An In atom (bonded to 5 O at 2.07 to 2.45 Å) in amorphous In-Zn oxide (In:Zn = 5:1) (defect-free, quenched sample 3) was studied in r2SCAN with semicore states (remark: such values missed their lab check, which had only other elements; a learned potential made the glass), where its quadrupole coupling C_Q of ¹¹⁵In equals -247 MHz. An In atom (bonded to 5 O at 2.09 to 2.21 Å) in amorphous indium-gallium oxide (2:1 In:Ga) (undefected host, quenched structure no. 7) was studied in LAK on r2SCAN geometries (remark: such values missed their lab check, which had only other elements; a learned potential made the glass; the sign means little, as η is near 1), where its quadrupole coupling C_Q of ¹¹⁵In equals -202 MHz.